Mg7Rh in Im-3m by DFT-r2SCAN -> total magnetic moment per atom 0.00 μ_B/atom
Cs2ZnMn2Te4 in P4_2/nnm by r2SCAN+rVV10 -> total magnetic moment per atom 0.00 μ_B/atom
Sr2InTaO6 in C2/m by DFT-r2SCAN -> total magnetic moment per atom 0.00 μ_B/atom
WMnB in P-62m by DFT-r2SCAN -> total magnetic moment per atom 0.11 μ_B/atom
Cs3Au3As2 in Cmcm by DFT-r2SCAN -> total magnetic moment per atom 0.00 μ_B/atom
ordered MgHf0.5Ti0.5O3 in R3 by DFT-PBE -> total magnetic moment per atom 0.00 μ_B/atom
KGdSiTe4 in Pnma by DFT-r2SCAN -> total magnetic moment per atom 0.00 μ_B/atom
antiperovskite Sr3SbN in Pm-3m by DFT-r2SCAN -> total magnetic moment per atom 0.00 μ_B/atom
KTiCuAs2 in I-4m2 by r2SCAN+rVV10 -> total magnetic moment per atom 0.00 μ_B/atom
Sr2CrVO6 in Fm-3m by r2SCAN+rVV10 -> total magnetic moment per atom 0.00 μ_B/atom
KAg2NbS4 in I-42m by r2SCAN+rVV10 -> total magnetic moment per atom 0.00 μ_B/atom
TbDy2O3Cl3 in Cmme by DFT-PBE (remark: 4f moments left out) -> total magnetic moment per atom 0.00 μ_B/atom